Simulation summary

PBEsol+DMFT run on La2RuZn4 intermetallic (No. 129), (100) surface plane, 3.5 Å film finished: calculated band gap = 0.00 eV
GW (G₀W₀@r²SCAN) run on Ge2Bi2Se5 (P-3m1), sheet, 2 layers finished: calculated band gap = 0.69 eV
vdW-DF3-opt1 run on Sr2MgPt2Sn3 (Cm), (010) surface, 8.8 Å film finished: calculated band gap = 0.00 eV
HISS run on potassium thallium oxide (KTlO2) (No. 166), (11-20) surface plane, 8.6 Å film finished: calculated band gap = 3.14 eV